compound & case & functional & remark & molecular adsorption energy, E(surface + molecule) − E(surface) − E(molecule) [eV] \\
\hline
bare TiN(100) surface & Mo(CO)6 adsorbed on a full inhibitor layer of butanethiol (bound by BuSH → C4H9S* + ½ H2; 5.6 per nm²), surface cell area 1.78 nm² & r2SCAN+rVV10 & not checked against measurements; its electronic state is in doubt; the reference layer relaxed to a lower form & -0.31 \\